First-principles data

1. reaction Rh(CH2CHCH2)(CO)2* + H* → Rh(CO)2* + CH3CHCH2* on the Rh(111) surface: rev-vdW-DF2 (remark: this method missed its lab check; DFT didn't follow the whole path) reaction barrier referenced to the separately adsorbed reactants 1.15 eV
2. the reaction MoF6* + BH2* → MoF5* + BH2F* on Mo(110): optB88-vdW//rev-vdW-DF2 (remark: the same calculation in rev-vdW-DF2 missed its lab check; an adsorbed state has a lower form, perhaps behind a barrier; the path may rise further; a lower minimum lies just before the saddle; only an estimate, as no saddle converged; further bonds break past the saddle) reaction barrier referenced to the separately adsorbed reactants 0.15 eV
3. reaction RuCp2* + H* → Ru(Cp)* + CpH* on Ru(0001) precovered with 10.1 H per nm², A = 1.59 nm²: optB88-vdW//rev-vdW-DF2 (remark: the same calculation in rev-vdW-DF2 missed its lab check on clean surfaces' barriers; the search may have missed a lower arrangement of the layer; the path may rise further; only an estimate, as no saddle converged) reaction barrier referenced to the separately adsorbed reactants 1.62 eV
4. reaction CH3NC(CH3)N* + O* → CH3C(N)NCH2* + OH* on the Cu(111) surface: r²SCAN+rVV10//rev-vdW-DF2 (remark: the same calculation in rev-vdW-DF2 missed its lab check) reaction barrier referenced to the separately adsorbed reactants 0.84 eV
5. bimolecular surface reaction of WOCl4 and BH2 adsorbates to WOCl3 and BH2Cl adsorbates on the (110) face of tungsten: rev-vdW-DF2 (remark: this method missed its lab check; only an estimate, as no saddle converged; further bonds break past the saddle) reaction barrier referenced to the separately adsorbed reactants 0.50 eV
6. reaction CH3C* + O* → CH2C* + OH* on the Co(0001) surface: r²SCAN+rVV10//rev-vdW-DF2 (remark: the same calculation in rev-vdW-DF2 missed its lab check) reaction barrier referenced to the separately adsorbed reactants 1.17 eV
7. reaction MoF5* + SiH3* → MoF4* + SiH3F* on Si-terminated hexagonal MoSi2(10-11): r²SCAN+rVV10//rev-vdW-DF2 (remark: the same calculation in rev-vdW-DF2 missed its lab check; the surface itself rearranges; the barrier may be too low, as DFT didn't follow the whole path) reaction barrier referenced to the separately adsorbed reactants 1.24 eV
8. reaction between the adsorbates Al(N(CH3)2) and H that leaves one Al adatom and surface-bound HN(CH3)2 on IrAl(110) terminated by aluminum and iridium: RPBE//rev-vdW-DF2 (remark: the saddle has no imaginary mode on a rigid slab; the saddle is only one stage's, and another may be higher; DFT didn't follow the whole path) reaction barrier referenced to the separately adsorbed reactants 1.55 eV
9. adsorbed Ta(CH3)Cl4 + adsorbed H → adsorbed TaCl4 + adsorbed CH4 on Al-terminated Al3Ta(110): r²SCAN+rVV10//rev-vdW-DF2 (remark: the same calculation in rev-vdW-DF2 missed its lab check; a lower minimum lies just before the saddle) reaction barrier referenced to the separately adsorbed reactants 0.52 eV
10. SiI(ads) + H(ads) → HI(ads) + Si(ads) on Si-terminated TaSi2(10-12): RPBE//rev-vdW-DF2 (remark: the saddle is mainly another motion than the bond's breaking) reaction barrier referenced to the separately adsorbed reactants 1.73 eV
11. reaction Ni(tmeda)Cl2* + H* → Ni(tmeda)Cl* + HCl* on Si-terminated NiSi2(111), tmeda: tetramethylethylenediamine: optB88-vdW//rev-vdW-DF2 (remark: the same calculation in rev-vdW-DF2 missed its lab check; a lower path, on which other bonds change too, may exist; only an estimate, as no saddle converged; further bonds break past the saddle) reaction barrier referenced to the separately adsorbed reactants 0.81 eV
12. reaction of adsorbed H2O with adsorbed Br to produce adsorbed HBr and OH on the Mo/N-terminated (001) surface of β-Mo2N: RPBE//rev-vdW-DF2 (remark: only an estimate, as no saddle converged; the top lies below the separated reactants or products) reaction barrier referenced to the separately adsorbed reactants 1.22 eV